Computed values

- RbCuCdO2 (P2/c): r2SCAN n-type DOS effective mass 1.0 m₀, conduction band effective density of states N<sub>c</sub> at 300 K 2.5e+19 cm⁻³, energy separation between the two lowest conduction bands 1.48 eV, effective hole mass 2.4 m₀, valence-band density-of-states effective mass 2.7 m₀, hole effective density of states (Nv) at 300 K 1.1e+20 cm⁻³